| compound | symmetry | system | method | mean separation ⟨d⟩ between barium and its 18 closest neighbors [Å] |
|---|---|---|---|---|
| BaSrMg6Ag4 | Pmma | 2 + 2 superlattice | r2SCAN meta-GGA | 3.757 |